First-principles data

r2SCAN meta-GGA run on VN in P-6m2, dissolved Ag, rich limits set by the pure elements or spontaneous vacancies, ignoring other compounds (remark: this method missed its lab check; this route is in doubt) finished: equilibrium activation energy Q for diffusion via V vacancies in the V-rich limit, measured from its lowest-energy site = 6.80 eV, activation energy for N-vacancy-mediated diffusion at equilibrium under V-rich conditions, referenced to the most stable site = 5.98 eV, activation energy for V-vacancy-mediated diffusion at equilibrium under N-rich conditions, referenced to the most stable site = 4.09 eV, Q (V_N mechanism, equilibrium, N-rich, from the most stable site) = 14.11 eV